Computed values

* WTaS3Te (No. 156), uniaxial strain ∥ [1-100]: +1%: rVV10 density of electronic states g(E) within roughly 0.2 eV on either side of the Fermi level 0.476 states/eV per atom, strain-induced change in total energy 1.099 meV atom⁻¹, applied uniaxial stress (σ > 0 for tension) 1.628 GPa